Simulation summary

| formula | space group | method | result |
|---|---|---|---|
| tetragonal La5S4Sb | I4/mmm, tetragonal | r2SCAN+rVV10 | mean Bader basin volume (La) 23.2 Å³; mean Bader basin volume (Sb) 38.0 Å³; mean Bader basin volume (S) 29.7 Å³ |
| KYb(CO3)2 | C2/c | HSE06 | theoretical band gap 4.08 eV |
| MgNbRu2 | P4/mmm | r2SCAN | resistivity times mean free path along worst axis 11.7 ×10⁻¹⁶ Ω m² |
| rutile O2Pt | P42/mnm, tetragonal | HSE06+SOC | hole mass in the heaviest direction 1.7 m_e; hole density of states mass 1.3 m_e; effective density of valence states at 300 K 3.6e+19 per cm³ |